DFT results

V₅Cr₄Ni in P4/mmm, (101) slab, film thickness 11.3 Å by HISS (remark: doubtful: it includes the strain energy of another functional's geometry) => surface energy 3.12 J/m²
Hf₄NiAl in P4/mcc, (101) slab, film thickness 8.1 Å by LDA (remark: doubtful: it includes the strain energy of another functional's geometry) => surface energy 2.21 J/m²